Calculated properties

Task: estimate the DFT-r2SCAN result for a neutral vacant Hf site (Va_{Hf}) (12-fold site) in ordered Hf2.5Zr1.5N in C2/c, no. 15 (40 atoms per supercell).
Answer: density of states within about 0.4 eV of the Fermi level 0.839 states/eV per atom

Q: What does DFT-PBEsol give for Ti5Al2C3 in R-3m?
A: The density of states within about 0.4 eV of the Fermi level is 0.355 states/eV per atom.

Task: estimate the r²SCAN+rVV10 result for a substitutional Se atom (Se_{Sn}) in diamond cubic tin (1 of 32 replaced) (remark: doubtful: the average over energy may be far from the value at the Fermi level itself, and can even change the other way).
Answer: density of states within about 0.4 eV of the Fermi level 0.173 states/eV per atom

Task: estimate the DFT-PBEsol result for the neutral N self-interstitial (N_{i}) in Mo1 N2 Nb1 in Pmma, no. 51 (32 atoms per supercell).
Answer: density of states within about 0.4 eV of the Fermi level 0.395 states/eV per atom

Task: estimate the DFT-r2SCAN result for a neutral O vacancy (site 2 of 4) in Ba2Ru3O10 in P-1 (30-atom cell).
Answer: density of states within about 0.4 eV of the Fermi level 0.523 states/eV per atom

Task: estimate the DFT-PBEsol result for a Cu dopant on a Mn site (Cu_{Mn}) in B2 NiMn (1 of 16 replaced).
Answer: density of states within about 0.4 eV of the Fermi level 0.763 states/eV per atom, spin polarisation near the Fermi level -35.34 %, net spin moment of the cell 64.84 μB and largest spin moment on one atom 3.420 μB

Q: What does LAK give for the neutral Ag self-interstitial (Ag_{i}) in Ag1 Au5 Si1 in P4/mmm, no. 123 (28 atoms per supercell)?
A: The density of states within about 0.4 eV of the Fermi level is 0.276 states/eV per atom.

Q: What does HISS give for a neutral Cu antisite on the Pd site (Cu_{Pd}) (site 1 of 3) in Cu1 O6 Pd3 in R3, no. 146 (40 atoms per supercell)?
A: The density of states within about 0.4 eV of the Fermi level is 0.310 states/eV per atom.